Task: estimate the r²SCAN result for Sc2AuGe3 in P3m1.
Answer: enthalpy of formation -0.5 eV/atom